* EuB5O7F3 (Cmc21): r2SCAN shifted to the HSE06 gap refractive index at long wavelengths 1.53, electronic permittivity 2.33, refractive index at 589 nm 1.54, birefringence at long wavelengths 0.057, birefringence at 589 nm 0.059, Abbe number 71
* MoSi2O6 (C2/c): r2SCAN+U shifted to the HSE06 gap refractive index at long wavelengths 1.85, electronic permittivity 3.43, refractive index at 589 nm 1.97, birefringence at long wavelengths 0.048, birefringence at 589 nm 0.106, onset of direct absorption at 1 per μm 1.99 eV